compound	symmetry	case	method	remark	result
vacant O site near the interface of orthorhombic-phase Hf₀.₅Zr₀.₅O₂(100) on amorphous Al₂O₃	-	5.9 Å into the orthorhombic Hf₀.₅Zr₀.₅O₂ layer from interface 1, coordinated by 1 Hf plus 2 Zr	r2SCAN	one site in one model; a metastable level in HSE06; the same calculation in HSE06 missed its lab check	ε(+1/0) above the valence band of orthorhombic-phase Hf₀.₅Zr₀.₅O₂ 3.37 eV; ε(0/-1) above the valence band of orthorhombic-phase Hf₀.₅Zr₀.₅O₂ 4.24 eV; ε(-1/-2) above the valence band of orthorhombic-phase Hf₀.₅Zr₀.₅O₂ 4.20 eV
fluorinated monoclinic HfO₂(1̄11) surface (18.3 F/nm²)	-	surface O atom (bonded to 3 Hf; 3.2 Å below the adsorbate-free surface's top heavy atom) beside intact adsorbed SiH(NMe2)3, areal coverage of 0.76 per square nanometer	PBEsol ΔSCF on r2SCAN+rVV10 geometries	its lab check passed, but had no case like this; the surface is metastable, as it has a lower form; a bond of the surface opens	O 1s BE (vs. E_vac of the adsorbate-free surface, one-point calibration to experiment) 537.44 eV; ΔE_B(O 1s) relative to the substrate line -0.39 eV
W diffusion along the bcc Mo Σ3[11̄0](112) STGB	-	-	PBEsol	the same calculation in r2SCAN missed its lab check	activation energy for diffusion along [11̄0] (including any defect formation energy) 4.15 eV; activation energy for diffusion along [111̄] (including any defect formation energy) 3.92 eV; activation energy in the easiest direction minus the bulk value -0.55 eV; Q_gb − Q_v + E_seg (minimum over directions, E_seg < 0 for segregation) -0.55 eV
hafnium zirconate (HfZrO₄)	#7	(N_O–Ta_Hf) defect complex, polar orthorhombic phase, Hf and Zr in alternate (001) planes, charge +1, spin 1/2, on the O site with 2 Hf and 1 Zr at a mean 2.11 Å, about C1 symmetry, nucleus: Hf with 6 O at 2.03 to 2.24 Å and 1 N at 2.25 Å, 2.25 Å from the atom with the most spin	PBEsol on HSE06 geometries	this charge is never the stable one	net spin within the atom's Voronoi cell -0.005 electrons
water-solvated [Hf(C₅H₉NO₂)(OH)₄(H₂O)] complex	-	octahedral, singlet, ligand bound by 1 carboxyl O, protonated at amine N; ligand, in any protonation state: L-prolinate	B3LYP-D4/C-PCM with no outer waters	-	Hf-O(carboxy) bond length 2.277 Å; shortest Hf–O(hydroxide) distance 2.034 Å; longest Hf–OH bond 2.047 Å; Hf–O_w bond distance 2.370 Å
the gas-phase reaction Al(CH3CH(CH3)O)(CH3)2 + SiF(OSiH3)3 → Al(CH3CH(CH3)O)(CH3)F + Si(CH3)(OSiH3)3	-	second reactant: a molecular model of a fluoride; surface modeled: silica	r2SCAN-D4//ωB97X-D3(BJ)	not checked against measurements; a lower saddle may exist	enthalpy barrier at 298 K with respect to the free reactants on the singlet potential energy surface 37.3 kJ/mol
bilayer of WSiGeN4 (N-Si-N-W-N-Ge-N from the bottom) on WSi2N4 midway between AbBcBbA BaAcAaB and AbBcBbA CbBaBbC stacking	-	sites labeled bottom to top, uppercase for anions and lowercase for cations, strained to the same lattice parameter	LDA	not checked against measurements	energy relative to AbBcBbA BaAcAaB stacking 36.73 meV per unit cell; spacing of the atomic planes bounding the van der Waals gap 3.113 Å; ΔV (top vacuum − bottom vacuum) -538.1 mV
bare amorphous Al₂O₃	-	one impact of a neutral 35 eV Ar atom, 0° incidence, aimed 0.1 Å from the midpoint of the widest opening between the uppermost atoms, line of flight 0.60 Å from an O atom lying 1.6 Å beneath the top and 1.78 Å from an Al atom lying 1.7 Å beneath the top, T_slab = 0 K, depths below the topmost host atom (negative above)	r2SCAN molecular dynamics	one trajectory, not a mean; a learned potential made the glass	nearest-neighbor distance d_NN of the projectile at 32.8 fs 2.04 Å; nearest-neighbor distance d_NN of the projectile at 45.5 fs 2.06 Å; nearest-neighbor distance d_NN of the projectile at 101.2 fs 2.42 Å; nearest-neighbor distance d_NN of the projectile at 148.7 fs 2.60 Å; nearest-neighbor distance d_NN of the projectile at 202.8 fs 3.39 Å; nearest-neighbor distance d_NN of the projectile at 237.3 fs 3.71 Å
N occupying the oxygen site in amorphous 2:3:1 In-Ga-Zn oxide	-	oxygen site, original nearest neighbors: Ga 1.98 Å, In 2.14 Å, In 2.20 Å, In 2.28 Å	r2SCAN	a learned potential made the glass; not checked against measurements, and a related check on crystals missed; the RPA puts such levels lower in energy; one site in one model	(+/−) CTL below the CBM 0.40 eV
an N vacancy near the interface of Al2SiO5 on GaN(0001)	-	0.8 Å into the GaN from interface 2, the N face, (000-1), of GaN against Al2SiO5, at a site bonded to 3 Ga + 1 Si	TASK	one site in one model; one charge is only metastable; the same calculation in HSE06 missed its lab check	Fermi level position above the GaN VBM where the stable charge state changes between -1 and -2 3.87 eV
GaN (P63mc) with As on 1.39% of the N sites (6.1×10²⁰ cm⁻³)	-	periodic array of neutral dopants, at the undoped r2SCAN lattice, no spin-orbit coupling	LAK on r2SCAN geometries	not checked against measurements	conduction band velocity renormalization v/v_undoped at the nominal Fermi level for one electron per dopant (corrected for Brillouin-zone folding) 1; conduction-band spectral weight after unfolding, at the energy one electron per impurity atom would reach 97 %; As character of the conduction band at the Fermi level corresponding to one electron per dopant 0.5 %; replaced-atom character of the undoped conduction band at the energy corresponding to a filling of one electron per dopant 0.9 %
beta-Si3N4	P63/m	C on Si's site next to Ti on Si's site, charge -3, spin 1/2, about C1 symmetry, nucleus: Si with 4 N at 1.67 to 1.76 Å, 3.03 Å from the atom with the most spin	DD-PBE0 on HSE06 geometries	-	net spin within the atom's Voronoi cell 0.004 electrons
lone H₂O molecule on free-standing 2D h-BN with a tetravacancy of one N and its three neighbours, the pore rim of 6 atoms each carrying one H	-	-	r2SCAN+rVV10	r2SCAN+rVV10 missed its lab check on the few such cases measured	permeation transition-state energy relative to the gas phase 0.43 eV; E_ads (physisorption, negative = bound) -0.420 eV; permeation barrier from the physisorbed state 0.85 eV
CoSi2	Fm-3m	dissolved Ga, rich limits set by the pure elements or spontaneous vacancies, ignoring other compounds	RPBE on r2SCAN geometries	the same calculation in r2SCAN missed its lab check; this route is in doubt	equilibrium E_a for Si-vacancy-assisted diffusion from the ground-state site, Co-rich 2.78 eV; activation energy for Si-vacancy-mediated diffusion at equilibrium under Si-rich conditions, referenced to the most stable site 3.40 eV
O diffusion along the coincidence interface of Ir(111) with two sheets of graphene	-	lattice-matched at 13:16 surface cells with a 13.9° twist, mismatch strain of -0.5% and -0.5% taken up by graphene	rev-vdW-DF2	the same calculation in r2SCAN missed its lab check; an idealized interface	activation energy for diffusion along [1̄01] (including any defect formation energy) 0.72 eV; activation energy for diffusion along [12̄1] (including any defect formation energy) 0.72 eV; activation energy in the easiest direction minus the bulk value -1.82 eV; Q_gb − Q_v + E_seg (minimum over directions, E_seg < 0 for segregation) -5.38 eV
ZrO2	P42/nmc	(100) surface, tetragonal structure, 18.0 Å slab, relaxed in the 1×1 cell, cut between atomic planes 1.80 Å apart, with Zr and O outermost on both sides, for the Zr atom 0.36 Å below the outermost atom	r2SCAN	may depend on the slab's thickness	outward relaxation relative to the bulk-terminated position -0.19 Å; displacement parallel to the surface from the ideal bulk site 0.75 Å; net Bader charge 2.62 e; shortest zirconium-oxygen distance 2.021 Å